Simulation summary

- Au4Cu2K (P4/mmm, no. 123), (001) surface plane: PBE surface energy 0.3 J/m²
- WSe2, doped with 10^19.4 cm⁻³ Ta, grown at 1000 °C with anion share 0.1: VASP (PBEsol with hybrid band edges) (remark: an upper limit) log10 of the compensating charge per cm³ 12
- Ag with 0.2% Bi, 80 nm grains and Σ5(100) twist boundaries: PBE saddles and defect formation energies, linear in coverage activation energy of silver at the annealed coverage 0.601 eV
- H|Si5|H at +1.5% strain with 12×10¹² holes per cm²: VASP (PBE, rigid bands) Stark shift of the gap -53 meV, gate voltage -1.23 V, capacitance-equivalent thickness 1.86 nm
- 1.15 µm AlGaAs2 film with a doping density of 1 × 10^15 cm^-3: band-to-band tunnelling in the simulated diode, from HSE06-matched PBE bands (remark: an upper limit) log10 of the tunnelling current at breakdown -20 A/cm²
- Ag4Au2CuPd2 (C2/m, no. 12): r2SCAN+rVV10 magnetic moment 0.0 μB per atom
- Nd3N2SeBr (Pnma): r2SCAN+rVV10 (remark: 4f moments left out) magnetic moment 0.0 μB per atom
- Ru2SiTi (Fm-3m, no. 225), (311) surface plane: r2SCAN+rVV10 surface energy 3.5 J/m²
- lithium-doped ZnTe containing 20 mol% CdTe, with a dopant concentration of 10^18.9 cm⁻³, grown at 950 °C and anion share 1: HSE (33% exact exchange) defect energies in mass action (remark: in holes, at the solubility limit) log10 of the doping limit per cm³ 19.39
- HfBe (Cmcm): r2SCAN (remark: the magnetic order is undecided) magnetic moment 0.1 μB per atom
- breithauptite (NiSb) (P63/mmc, no. 194), (20-21) surface plane, no spin: PBE work function 4.5 eV
- Al4Pr2Th (Immm, no. 71): r2SCAN volume 26 Å³ per atom
- Cs2F6Pt (P-3m1, no. 164): r2SCAN density 5.66 g/cm³, energy above competing phases -70 meV/atom, cohesive energy 3.75 eV/atom
- defect chalcopyrite CdGa2Se4 (I-4, no. 82), (102) surface plane: r2SCAN+rVV10 semilocal ionisation energy 6.33 eV, semilocal electron affinity 4.31 eV
- Cu6Rh14Sn9 (C2/m, no. 12): r2SCAN density 10.75 g/cm³, energy above competing phases 27 meV/atom, cohesive energy 4.78 eV/atom, states at Fermi level 0.45 per eV per atom
- GaN: GaN with 4 H added, structure 93a4be: our DFT code (PBEsol) energy from the start -2.97 eV